DFT results

Ti$_2$Co$_3$PtSi$_2$ (Pm, monoclinic); r²SCAN; average distance from the Ti site to its 8 nearest neighbors: 2.555 Å